Calculations on Sr-doped polar orthorhombic Hf0.25Zr0.75O2 (Pca2₁) with Sr on 3.12% of cation sites and charge-compensating vacancies on 1.56% of O sites (zero pressure, one Zr24Hf7SrO63 SQS) with r2SCAN+rVV10 (remark: not checked against measurements) yield a BH of 205 GPa and a shear modulus G (VRH) of 104 GPa.

Calculations on polar orthorhombic Hf0.5Zr0.5O2 (space group Pca2_1) with 12.5% of the cations replaced by Al and 12.5% by Nb (zero pressure, one Hf12Zr12Al4Nb4O64 SQS) with r2SCAN+rVV10 (remark: not checked against measurements; uncertain, as one strain is very soft) yield a BH of 150 GPa and a shear modulus G (VRH) of 85 GPa.

With r2SCAN+rVV10, we obtain for ZrO2 in the tetragonal P42/nmc structure with Sc replacing 12.5% of the cations and F replacing 6.25% of the anions (zero pressure, one Zr28Sc4O60F4 SQS) (remark: not checked against measurements) a BH of 177 GPa and a shear modulus G (VRH) of 61 GPa.

With DFT-LDA, we obtain for Co-doped polar orthorhombic ZrO2 (Pca2₁) with Co on 3.12% of cation sites and charge-compensating vacancies on 1.56% of O sites (zero pressure, one Zr31CoO63 SQS) (remark: not checked against measurements; the gap is narrow, which makes responses unsure) a BH of 211 GPa and a shear modulus G (VRH) of 101 GPa.

Calculations on polar orthorhombic (Pca2_1) HfO2, Zr on 50% of cation sites, dopants filling adjacent cation planes in turn, planes normal to the polar phase's c axis (unstrained Hf16Zr16O64 supercell) with DFT-LDA (remark: not checked against measurements) yield a BH of 232 GPa and a shear modulus G (VRH) of 115 GPa.

Calculations on P42/nmc-phase ZrO2 whose cation sites are 9.38% Cd and whose O sites are 4.69% vacant, the vacancies compensating the dopant (zero pressure, one Zr29Cd3O61 SQS) with r2SCAN+rVV10 (remark: not checked against measurements; the tetragonal cell is distorted, and is tetragonal only on average) yield a BH of 205 GPa and a shear modulus G (VRH) of 67 GPa.

Calculations on tetragonal (P42/nmc) Hf0.5Zr0.5O2 doped with 12.5 at.% Ce (cation basis) (zero pressure, one Hf14Zr14Ce4O64 SQS) with r2SCAN+rVV10 (remark: not checked against measurements) yield a BH of 191 GPa and a shear modulus G (VRH) of 69 GPa.

With r2SCAN meta-GGA, we obtain for polar orthorhombic ZrO2 (space group Pca2_1) with 3.12% of the cations replaced by Mg and 6.25% by Ta (zero pressure, one Zr29Ta2MgO64 SQS) (remark: not checked against measurements) a BH of 197 GPa and a shear modulus G (VRH) of 104 GPa.

Calculations on tetragonal (P42/nmc) Hf0.5Zr0.5O2 doped with 3.12 at.% Ce (cation basis) (zero pressure, one Zr16Hf15CeO64 SQS) with r2SCAN+rVV10 (remark: not checked against measurements) yield a BH of 200 GPa and a shear modulus G (VRH) of 75 GPa.

Calculations on polar orthorhombic Hf0.5Zr0.5O2 (space group Pca2_1) with 3.12% of the cations replaced by Lu and 3.12% by Ta (zero pressure, one Hf15Zr15LuTaO64 SQS) with HSE06 hybrid DFT (remark: not checked against measurements) yield a BH of 211 GPa and a shear modulus G (VRH) of 113 GPa.

With r2SCAN+rVV10, we obtain for monoclinic (P21/c) HfO2 with Sr on 6.25% of the cation sites and compensating vacancies on 3.12% of the O sites, with the dopants filling adjacent cation planes in turn, normal to the polar phase's c axis (stress-free, Hf30Sr2O62 cell) (remark: not checked against measurements) a BH of 191 GPa and a shear modulus G (VRH) of 94 GPa.

Calculations on tetragonal (P42/nmc) ZrO2 with Ga on 3.12% of the cation sites and Nb on 3.12% of the cation sites (stress-free, one quasi-random Zr30GaNbO64 cell) with r2SCAN+rVV10 (remark: not checked against measurements) yield a BH of 191 GPa and a shear modulus G (VRH) of 67 GPa.

Calculations on P42/nmc-phase ZrO2 whose cation sites are 18.8% Nd and whose O sites are 4.69% vacant, the vacancies compensating the dopant (zero pressure, one Zr26Nd6O61 SQS) with r2SCAN+rVV10 (remark: not checked against measurements; the tetragonal cell is distorted, and is tetragonal only on average; nearer to cubic than to tetragonal) yield a BH of 192 GPa and a shear modulus G (VRH) of 79 GPa.

Calculations on Ni-doped polar orthorhombic Hf0.5Zr0.5O2 (Pca2₁) with Ni on 9.38% of cation sites and charge-compensating vacancies on 4.69% of O sites (zero pressure, one Zr15Hf14Ni3O61 SQS) with HSE06 hybrid DFT (remark: not checked against measurements) yield a BH of 189 GPa and a shear modulus G (VRH) of 84 GPa.

With GGA-PBEsol, we obtain for polar orthorhombic (Pca21) Hf0.5Zr0.5O2 with Be on 6.25% of the cation sites and compensating vacancies on 3.12% of the O sites (stress-free, one quasi-random Hf15Zr15Be2O62 cell) (remark: not checked against measurements) a BH of 198 GPa and a shear modulus G (VRH) of 88 GPa.

Calculations on P42/nmc ZrO2 containing 6.25 cation% Y, compensating O vacancies on 1.56% and further uncompensated O vacancies on 3.12% of the O sites (zero pressure, one Zr30Y2O61 SQS) with r2SCAN+rVV10 (remark: not checked against measurements) yield a BH of 192 GPa and a shear modulus G (VRH) of 71 GPa.

Calculations on Y-doped polar orthorhombic HfO2 (Pca2₁) with Y on 6.25% of cation sites and charge-compensating vacancies on 1.56% of O sites (zero pressure, one Hf30Y2O63 SQS) with r2SCAN meta-GGA (remark: not checked against measurements) yield a BH of 213 GPa and a shear modulus G (VRH) of 108 GPa.

Calculations on Ba-doped polar orthorhombic HfO2 (Pca2₁) with Ba on 9.38% of cation sites and charge-compensating vacancies on 4.69% of O sites (zero pressure, one Hf29Ba3O61 SQS) with DFT-LDA (remark: not checked against measurements; a more distorted form of the stress-free polar phase is lower) yield a BH of 186 GPa and a shear modulus G (VRH) of 92 GPa.

Calculations on polar orthorhombic HfO2 with both Sn substitution (3.12% of cation sites) and uncompensated O-site vacancies (1.56% of O sites) (zero pressure, one Hf31SnO63 SQS) with r2SCAN+rVV10 (remark: not checked against measurements) yield a BH of 214 GPa and a shear modulus G (VRH) of 114 GPa.

With r2SCAN meta-GGA, we obtain for polar orthorhombic (Pca21) ZrO2 with Y on 12.5% of the cation sites, Ge on 6.25% of the cation sites and compensating vacancies on 3.12% of the O sites (stress-free, one quasi-random Zr26Y4Ge2O62 cell) (remark: not checked against measurements; the polar phase is strongly distorted) a BH of 183 GPa and a shear modulus G (VRH) of 80 GPa.

Calculations on polar orthorhombic ZrO2 (space group Pca2_1) with 12.5% of the cations replaced by Al and 12.5% by Nb (zero pressure, one Zr24Al4Nb4O64 SQS) with GGA-PBEsol (remark: not checked against measurements; uncertain, as one strain is very soft) yield a BH of 155 GPa and a shear modulus G (VRH) of 77 GPa.

With DFT-LDA, we obtain for Er-doped polar orthorhombic HfO2 (Pca2₁) with Er on 12.5% of cation sites and charge-compensating vacancies on 3.12% of O sites (zero pressure, one Hf28Er4O62 SQS) (remark: not checked against measurements) a BH of 225 GPa and a shear modulus G (VRH) of 94 GPa.

Calculations on polar orthorhombic HfO2 whose cation sites are 6.25% La and 6.25% Y, with 3.12% of the O sites vacant to compensate (zero pressure, one Hf28La2Y2O62 SQS) with r2SCAN meta-GGA (remark: not checked against measurements) yield a BH of 209 GPa and a shear modulus G (VRH) of 89 GPa.

With r2SCAN meta-GGA, we obtain for polar orthorhombic HfO2 with both Si substitution (3.12% of cation sites) and uncompensated O-site vacancies (3.12% of O sites) (zero pressure, one Hf31SiO62 SQS) (remark: not checked against measurements) a BH of 208 GPa and a shear modulus G (VRH) of 108 GPa.

Calculations on polar orthorhombic (Pca21) Hf0.5Zr0.5O2 with Gd on 6.25% of the cation sites and F on 3.12% of the anion sites (zero pressure, one Hf15Zr15Gd2O62F2 SQS) with r2SCAN meta-GGA (remark: not checked against measurements) yield a BH of 206 GPa and a shear modulus G (VRH) of 106 GPa.

With DFT-LDA, we obtain for Ti-doped polar orthorhombic Hf0.5Zr0.5O2 (Pca2₁) with Ti on 9.38% of cation sites (zero pressure, one Zr15Hf14Ti3O64 SQS) (remark: not checked against measurements) a BH of 203 GPa and a shear modulus G (VRH) of 109 GPa.

Calculations on P42/nmc-phase ZrO2 whose cation sites are 18.8% Dy and whose O sites are 4.69% vacant, the vacancies compensating the dopant (zero pressure, one Zr26Dy6O61 SQS) with r2SCAN+rVV10 (remark: not checked against measurements; nearer to cubic than to tetragonal) yield a BH of 190 GPa and a shear modulus G (VRH) of 68 GPa.

Calculations on polar orthorhombic (Pca21) Hf0.5Zr0.5O2 with Ti on 6.25% of the cation sites (stress-free, one quasi-random Hf15Zr15Ti2O64 cell) with HSE06 hybrid DFT (remark: not checked against measurements) yield a BH of 179 GPa and a shear modulus G (VRH) of 104 GPa.

With r2SCAN+rVV10, we obtain for monoclinic P21/c ZrO2 with 12.5% cation-site Lu doping and 3.12% of O sites vacant for charge compensation (zero pressure, one Zr28Lu4O62 SQS) (remark: not checked against measurements) a BH of 166 GPa and a shear modulus G (VRH) of 87 GPa.

With HSE06 hybrid DFT, we obtain for polar orthorhombic (space group No. 29) ZrO2 with La on 6.25% of cation sites, compensating V_O on 1.56% and uncompensated V_O on 1.56% of O sites (zero pressure, one Zr30La2O62 SQS) (remark: not checked against measurements) a BH of 188 GPa and a shear modulus G (VRH) of 95 GPa.

Calculations on polar orthorhombic (Pca21) Hf0.5Zr0.5O2 with Al on 6.25% of the cation sites and Ta on 6.25% of the cation sites (stress-free, one quasi-random Hf14Zr14Al2Ta2O64 cell) with r2SCAN meta-GGA (remark: not checked against measurements) yield a BH of 188 GPa and a shear modulus G (VRH) of 101 GPa.

Calculations on polar orthorhombic (Pca21) Hf0.5Zr0.5O2 with Al on 6.25% of the cation sites, Y on 6.25% of the cation sites and compensating vacancies on 3.12% of the O sites (stress-free, one quasi-random Hf14Zr14Al2Y2O62 cell) with r2SCAN meta-GGA (remark: not checked against measurements; uncertain, as one strain is very soft) yield a BH of 198 GPa and a shear modulus G (VRH) of 80 GPa.